{"formula": "CaPt₂B₂C", "sg": "I4/mmm, #139", "xc": "PET-OMat-S (machine-learned potential)", "elastic constant C44 [GPa]": 52.44, "Poisson's ratio (Hill average)": 0.324, "longitudinal speed of sound in a polycrystal [km/s]": 5.355, "transverse speed of sound in a polycrystal [km/s]": 2.730, "elastic Debye temperature [K]": 386.8}
{"formula": "zinc cadmium mercury selenide Zn₂CdHgSe₄", "sg": "I4̄2m, #121", "xc": "PET-OMat-S (machine-learned potential)", "elastic constant C44 [GPa]": 27.91, "highest zone-centre vibration of the computed cell [cm⁻¹]": 192.6, "Poisson's ratio (Hill average)": 0.319, "longitudinal speed of sound in a polycrystal [km/s]": 3.591, "transverse speed of sound in a polycrystal [km/s]": 1.852, "elastic Debye temperature [K]": 206.3}
{"formula": "intermetallic Fe₅Al₂", "sg": "R3̄m, #166", "xc": "EAM (force field)", "elastic constant C44 [GPa]": 61.48, "Poisson's ratio (Hill average)": 0.289, "longitudinal speed of sound in a polycrystal [km/s]": 6.136, "transverse speed of sound in a polycrystal [km/s]": 3.344, "elastic Debye temperature [K]": 477.0}
{"formula": "AgAlGeO₄", "sg": "I4̄, #82", "xc": "MACE-MPA-0 (machine-learned potential)", "elastic constant C44 [GPa]": 30.32, "Poisson's ratio (Hill average)": 0.314, "longitudinal speed of sound in a polycrystal [km/s]": 4.695, "transverse speed of sound in a polycrystal [km/s]": 2.447, "elastic Debye temperature [K]": 330.0}
{"formula": "rhodium cobalt palladium arsenide RhCoPd₂As₂", "sg": "P4̄m2, #115", "xc": "PET-OMat-S (machine-learned potential)", "elastic constant C44 [GPa]": 11.82, "Poisson's ratio (Hill average)": 0.419, "longitudinal speed of sound in a polycrystal [km/s]": 4.456, "transverse speed of sound in a polycrystal [km/s]": 1.661, "elastic Debye temperature [K]": 227.6}
{"formula": "Ga₂Al₃PN₄", "sg": "R3m, #160", "xc": "SevenNet-0 (machine-learned potential)", "elastic constant C44 [GPa]": 51.16, "Poisson's ratio (Hill average)": 0.320, "Vickers hardness (empirical estimate) [GPa]": 9.666, "longitudinal speed of sound in a polycrystal [km/s]": 7.742, "transverse speed of sound in a polycrystal [km/s]": 3.984, "elastic Debye temperature [K]": 570.0}
{"formula": "barium magnesium telluride Ba₄MgTe₅", "sg": "R3̄m, #166", "xc": "PET-OMat-S (machine-learned potential)", "elastic constant C44 [GPa]": 21.26, "Poisson's ratio (Hill average)": 0.306, "longitudinal speed of sound in a polycrystal [km/s]": 3.127, "transverse speed of sound in a polycrystal [km/s]": 1.653, "elastic Debye temperature [K]": 160.1}
{"formula": "In3AlPSb3", "sg": "R3m", "xc": "MACE-MPA-0 (machine-learned potential)", "elastic constant C44 [GPa]": 16.80, "Poisson's ratio (Hill average)": 0.319, "Vickers hardness (empirical estimate) [GPa]": 2.872, "longitudinal speed of sound in a polycrystal [km/s]": 3.783, "transverse speed of sound in a polycrystal [km/s]": 1.950, "elastic Debye temperature [K]": 205.1}